{"formula": "Cd3SiAs6", "sg": "Pnn2", "xc": "r2SCAN+rVV10", "theoretical density [g/cc]": 5.24, "decomposition energy (negative if stable) [meV per atom]": 78, "cohesive energy Ec [eV atom⁻¹]": 2.79}
{"formula": "Nb4WSi3", "sg": "I4/mcm, No. 140", "xc": "DFT-r2SCAN", "theoretical density [g/cc]": 8.50, "decomposition energy (negative if stable) [meV per atom]": -7, "cohesive energy Ec [eV atom⁻¹]": 6.59, "electronic density of states at the Fermi level N(EF) [per eV per atom]": 0.63}